According to r2SCAN+rVV10, BaAu₂GeTe₂Se₂ in C2, monoclinic has a volume of 30.2 Å^3/atom.
According to r2SCAN, Hf2TaNbGe2 in Immm has an elastic constant C44 of 82.4 GPa, an elastic constant C55 of 84.1 GPa and an elastic constant C66 of 154 GPa.